Simulation summary

When TiSnSSe₃ in P3m1 (at 1.5 GPa) is calculated with optB88-vdW, the volume per atom is 22.9 A^3/atom.
We ran DFT (LDA) on wolframite-type scandium orthotantalate in P2/c (-3% uniaxial strain along [010]) and found that its volume per atom is 11.2 A^3/atom.
We ran DFT (LDA) on Ni₅SbTe₂ in I4/mmm and found that its volume per atom is 16.0 A^3/atom.
We ran PET-OMat-S (machine-learned potential) on ScRu₃B₂ in P6/mmm and found that its volume per atom is 12.7 A^3/atom.
We ran DFT (PBEsol) on Ta₅Co in P4/mmm and found that its volume per atom is 16.4 A^3/atom.
When ordered Si₀.₅Ge₀.₃Sn₀.₂ in R3m (at 4 GPa) is calculated with DFT (r2SCAN), the volume per atom is 22.5 A^3/atom.
We ran PET-OMAD-S (machine-learned potential) on MgZnSi₂P₄ in I4̄ and found that its volume per atom is 19.7 A^3/atom.
When KRbAuBr₃F in Pm is calculated with DFT (r2SCAN), the volume per atom is 30.2 A^3/atom.